First-principles data

## Cs4Pa3USe12 (Im-3m)
r2SCAN+rVV10 results
average QTAIM charge of Cs: 0.81 e
average QTAIM charge of Pa: 2.17 e
average QTAIM charge of U: 2.01 e
average QTAIM charge of Se: -0.98 e

## CsMnHP3O10 (No. 5)
r2SCAN+U results
average QTAIM charge of Cs: 0.94 e
average QTAIM charge of Mn: 1.99 e
average QTAIM charge of H: 0.67 e
average QTAIM charge of P: 3.88 e
average QTAIM charge of O: -1.52 e

## Fe4Rh2Pd2Pt (No. 12)
DFT-r2SCAN results
average QTAIM charge of Fe: 0.60 e
average QTAIM charge of Rh: -0.50 e
average QTAIM charge of Pd: -0.32 e
average QTAIM charge of Pt: -0.75 e

## Ba3CoN2F (P4/mmm)
DFT-r2SCAN results
average QTAIM charge of Ba: 1.33 e
average QTAIM charge of Co: 0.23 e
average QTAIM charge of N: -1.66 e
average QTAIM charge of F: -0.88 e

## Tl2Ag2UTe4 (C2/m)
r2SCAN+rVV10 results
average QTAIM charge of Tl: 0.50 e
average QTAIM charge of Ag: 0.08 e
average QTAIM charge of U: 1.75 e
average QTAIM charge of Te: -0.73 e

## Pb4BiO4(PO4) (No. 2)
r2SCAN+rVV10 results
average QTAIM charge of Pb: 1.33 e
average QTAIM charge of Bi: 1.88 e
average QTAIM charge of P: 3.85 e
average QTAIM charge of O: -1.38 e

## Sc6Sb3TeSe2 (C2/m)
DFT-r2SCAN results
average QTAIM charge of Sc: 1.58 e
average QTAIM charge of Sb: -1.67 e
average QTAIM charge of Te: -1.40 e
average QTAIM charge of Se: -1.53 e

## Pt9AgGa2 (No. 123)
DFT-r2SCAN results
average QTAIM charge of Pt: -0.26 e
average QTAIM charge of Ag: 0.33 e
average QTAIM charge of Ga: 1.03 e

## Mg2Pd8Ga (C2/m)
DFT-r2SCAN results
average QTAIM charge of Mg: 1.60 e
average QTAIM charge of Pd: -0.48 e
average QTAIM charge of Ga: 0.67 e

## LaIr2Si (No. 141)
DFT-r2SCAN results
average QTAIM charge of La: 1.64 e
average QTAIM charge of Ir: -1.39 e
average QTAIM charge of Si: 1.15 e

## Sr2CeTaO6 (No. 14)
r2SCAN+U results
average QTAIM charge of Sr: 1.61 e
average QTAIM charge of Ce: 2.09 e
average QTAIM charge of Ta: 3.01 e
average QTAIM charge of O: -1.39 e

## ZrCuAgZn (No. 216)
DFT-r2SCAN results
average QTAIM charge of Zr: 1.55 e
average QTAIM charge of Cu: -0.65 e
average QTAIM charge of Ag: -0.86 e
average QTAIM charge of Zn: -0.05 e

## MgPd3 (No. 194)
DFT-r2SCAN results
average QTAIM charge of Mg: 1.61 e
average QTAIM charge of Pd: -0.54 e

## Ca3Ni (No. 63)
r2SCAN+rVV10 results
average QTAIM charge of Ca: 0.98 e
average QTAIM charge of Ni: -2.95 e

## EuNpO4 (C2/c)
r2SCAN+U results
average QTAIM charge of Eu: 2.11 e
average QTAIM charge of Np: 2.71 e
average QTAIM charge of O: -1.21 e

## Y4Ni3Zn (No. 25)
DFT-r2SCAN results
average QTAIM charge of Y: 1.48 e
average QTAIM charge of Ni: -1.54 e
average QTAIM charge of Zn: -1.28 e

## Na2PuBr5 (Cmcm)
r2SCAN+U results
average QTAIM charge of Na: 0.89 e
average QTAIM charge of Pu: 1.96 e
average QTAIM charge of Br: -0.75 e

## WRhPt (No. 44)
DFT-r2SCAN results
average QTAIM charge of W: 1.06 e
average QTAIM charge of Rh: -0.36 e
average QTAIM charge of Pt: -0.71 e

## HfTi3Sb2 (I4mm)
DFT-r2SCAN results
average QTAIM charge of Hf: 1.18 e
average QTAIM charge of Ti: 0.86 e
average QTAIM charge of Sb: -1.88 e

## LaPd2Ag (Pmmn)
DFT-r2SCAN results
average QTAIM charge of La: 1.56 e
average QTAIM charge of Pd: -0.63 e
average QTAIM charge of Ag: -0.29 e

## Fr2Li3Br5 (No. 12)
r2SCAN+rVV10 results
average QTAIM charge of Fr: 0.85 e
average QTAIM charge of Li: 0.90 e
average QTAIM charge of Br: -0.88 e

## CaCm2Te4 (P2/m)
r2SCAN+rVV10 results
average QTAIM charge of Ca: 1.47 e
average QTAIM charge on Cm: 1.64 e
average QTAIM charge of Te: -1.19 e

## Zr2Mn2In (Cmmm)
DFT-r2SCAN results
average QTAIM charge of Zr: 0.96 e
average QTAIM charge of Mn: -0.51 e
average QTAIM charge of In: -0.90 e

## Ta2ZnAl3 (No. 194)
DFT-r2SCAN results
average QTAIM charge of Ta: 0.25 e
average QTAIM charge of Zn: -1.50 e